Computed values

optB88-vdW//rev-vdW-DF2 run on Cu(hfac)2 adsorbed on Al-terminated θ-CuAl2(001) precovered with 1.6 CH3CH(CH2)CH3 per nm², 1.83 nm² cell, hfac: hexafluoroacetylacetonate (remark: the same calculation in rev-vdW-DF2 missed its lab check on clean surfaces; the surface itself rearranges; an adsorbed state may be short-lived; it may split as it lands; the layer has a lower arrangement that the search missed) finished: adsorption energy (negative if bound) = -6.69 eV, change in adsorption energy from the clean surface (positive if weaker) = -0.09 eV
r2SCAN+rVV10 run on HCl on a-SiO2 with 2.1 OSiMe3 and 2.1 OH per nm², intact molecule, surface coverage 0.69 nm^-2 (remark: not checked against measurements; one small patch, and a learned potential made the glass; the surface is metastable, as it has a lower form) finished: adsorption energy (negative if bound) = -0.41 eV
RPBE-D3//r2SCAN+rVV10 run on SF6 on clean anatase TiO2(101), intact molecule, surface coverage 0.86 nm^-2 (remark: not checked against measurements) finished: adsorption energy (negative if bound) = -0.20 eV
RPBE//rev-vdW-DF2 run on CO* on Si-terminated tetragonal MoSi2(112) with O* preadsorbed at 7.3 nm⁻², supercell area of 1.24 nm² (remark: the same calculation in rev-vdW-DF2 missed its lab check on clean surfaces; the surface itself rearranges; the layer rearranges into a lower form than its reference; the layer has a lower arrangement that the search missed; may include a further rebuilding of the surface) finished: adsorption energy (negative if bound) = -0.53 eV, change in adsorption energy from the clean surface (positive if weaker) = -0.21 eV
RPBE-D3//r2SCAN+rVV10 run on SiHMe3 adsorbed on Ge(100)-(2×1), with one Cl on each dimer atom, intact molecule, surface coverage 0.78 nm^-2 (remark: not checked against measurements) finished: adsorption energy (negative if bound) = -0.27 eV
ωB97M-V//r2SCAN+rVV10 run on Ta(NMe2)5 adsorbed on 4H-SiC(0001), with one H on each top Si atom, intact molecule, surface coverage 1.02 nm^-2 (remark: not checked against measurements) finished: adsorption energy (negative if bound) = -0.85 eV
r2SCAN+rVV10//rev-vdW-DF2 run on CH3F/Rh(211) (remark: the same calculation in rev-vdW-DF2 missed its lab check; the slab's lower magnetic state isn't used) finished: adsorption energy (negative if bound) = -0.49 eV, formation energy (against CH4(g), HF(g) and H2(g)) = 0.71 eV
RPBE//rev-vdW-DF2 run on H2O adsorbed on the Ru(10-15) surface precovered with 13.3 × 10^14 O atoms/cm², supercell area of 1.35 nm² (remark: the same calculation in rev-vdW-DF2 missed its lab check on clean surfaces; the layer rearranges into a higher form than its reference, and a lower one may exist; the search may have missed a lower arrangement of the layer) finished: adsorption energy (negative if bound) = 0.16 eV, change in adsorption energy from the clean surface (positive if weaker) = 0.57 eV
RPBE-D3//r2SCAN+rVV10 run on SiMe3(NMe2) adsorbed on hydroxylated bixbyite In2O3(111), with 3.4 bridging OH per nm², intact molecule, surface coverage 0.56 nm^-2 (remark: not checked against measurements) finished: adsorption energy (negative if bound) = -0.80 eV
ωB97M-V//r2SCAN+rVV10 run on (3-aminopropyl)triethoxysilane adsorbed on Si(100)-(2×1), with one H on each dimer atom, coverage 0.42 per nm², intact (remark: not checked against measurements) finished: adsorption energy (negative if bound) = -0.76 eV
r2SCAN+rVV10 run on H2O2 adsorbed on a bare TiN(100) slab, intact molecule, surface coverage 0.86 nm^-2 (remark: this method missed its lab check; at best metastable, as a reacted form is lower in r2SCAN+rVV10) finished: adsorption energy (negative if bound) = -0.97 eV
r2SCAN+rVV10 run on SiMe3Cl adsorbed on bare β-Mo2N(001), intact molecule, surface coverage 0.69 nm^-2 (remark: this method missed its lab check; the surface is metastable, as it has a lower form; at best metastable, as a reacted form is lower in r2SCAN+rVV10) finished: adsorption energy (negative if bound) = -0.91 eV
rev-vdW-DF2//r2SCAN+rVV10 run on ZnEt2 adsorbed on diamond(100)-(2×1), with one H on each dimer atom, intact molecule, surface coverage 0.99 nm^-2 (remark: not checked against measurements) finished: adsorption energy (negative if bound) = -0.42 eV
RPBE-D3//r2SCAN+rVV10 run on TiCl4/AlN(10-10)-(OH,H) with one OH on every top Al and one H on every top N, intact molecule, surface coverage 1.08 nm^-2 (remark: not checked against measurements; the surface is metastable, as it has a lower form) finished: adsorption energy (negative if bound) = -1.36 eV
RPBE//rev-vdW-DF2 run on Ti(N(CH3)2)4 adsorbed on Si/Ti-terminated C54-TiSi2(131) (axes a < b < c) (remark: the same calculation in rev-vdW-DF2 missed its lab check; some starts fell apart, so it may be short-lived) finished: adsorption energy (negative if bound) = 0.13 eV, formation energy (against Ti(s), CH4(g), NH3(g) and H2(g)) = 7.86 eV
HSE06-D3//r2SCAN+rVV10 run on SiMe3(NMe2) adsorbed on bare GaN(10-10), intact molecule, surface coverage 1.01 nm^-2 (remark: not checked against measurements; at best metastable, as a reacted form is lower in r2SCAN+rVV10) finished: adsorption energy (negative if bound) = -1.85 eV
rev-vdW-DF2//r2SCAN+rVV10 run on MgCp2 adsorbed on bare Si0.5Ge0.5(100), with buckled dimers (p(2×2)), intact molecule, surface coverage 0.82 nm^-2 (remark: the same calculation in r2SCAN+rVV10 missed its lab check; partly dissociated, with a bond stretched by over 18%; one random arrangement of the alloy) finished: adsorption energy (negative if bound) = -1.63 eV
r2SCAN+rVV10//rev-vdW-DF2 run on Hf(N(CH3)2)4* on Hf/N-terminated HfN(100) (remark: the same calculation in rev-vdW-DF2 missed its lab check; the program warned about an electronic state) finished: adsorption energy (negative if bound) = -3.81 eV, formation energy (against Hf(s), CH4(g), NH3(g) and H2(g)) = 2.80 eV
RPBE-D3//r2SCAN+rVV10 run on AlMe2Cl adsorbed on fluorinated monoclinic ZrO2(001), with 7.5 bridging F per nm², intact molecule, surface coverage 0.93 nm^-2 (remark: not checked against measurements; counts from the monomer, though the vapour can be largely dimers) finished: adsorption energy (negative if bound) = -1.54 eV
r2SCAN+rVV10 run on HCOOH adsorbed on a bare Cu2O(111) slab, intact molecule, surface coverage 0.81 nm^-2 (remark: partly dissociated, with a bond stretched by over 18%) finished: adsorption energy (negative if bound) = -1.56 eV
vdW-DF2 run on monomeric trimethylaluminum on bare Ni(100), intact molecule, surface coverage 1.04 nm^-2 (remark: the same calculation in r2SCAN+rVV10 missed its lab check; counts from the monomer, though the vapour can be largely dimers; at best metastable, as a reacted form is lower in r2SCAN+rVV10) finished: adsorption energy (negative if bound) = -0.75 eV
rev-vdW-DF2 run on CH3CH(CH3)NC(CH3)NC(CH3)CH3 adsorbed on Al/Ni-terminated NiAl(110) (remark: this method missed its lab check) finished: adsorption energy (negative if bound) = -1.68 eV, formation energy (against CH4(g), NH3(g) and H2(g)) = 6.21 eV
rev-vdW-DF2 run on atomic S adsorbed on bare CoSi2(111), ending in a Si-Co-Si trilayer, adsorbate density 0.91 nm^-2 (remark: not checked against measurements; a bond of the surface opens) finished: adsorption energy (negative if bound) = -4.69 eV
ωB97M-V//r2SCAN+rVV10 run on WF6 on amorphous Al2O3 bearing 7.2 nm⁻² F, intact molecule, surface coverage 0.90 nm^-2 (remark: not checked against measurements; one small patch, and a learned potential made the glass; the surface is metastable, as it has a lower form; a bond of the surface opens) finished: adsorption energy (negative if bound) = -1.99 eV